First-principles data

Task: estimate the r2SCAN result for Sr2Ca3Si2N6 [C2/c].
Answer: r2SCAN electronic dielectric constant 4.80